[vdW-DF-cx] ZrPd2In (P4/mmm): electronic density of states near the Fermi level (within about 0.2 eV) = 0.599 states/eV per atom, mean magnitude of the group velocity on the Fermi surface = 3.821 10⁵ m/s, G_VRH = 36.40 GPa, VRH-averaged elastic modulus E = 99.94 GPa, elastic stiffness constant C11 = 160.2 GPa, elastic stiffness constant C12 = 129.5 GPa
[GGA-PBEsol] CuAgF₆ (No. 149), [11̄00]–[0001] shear strain: +1.2%: E_strain = 0.273 meV per atom, shear stress τ = 0.543 GPa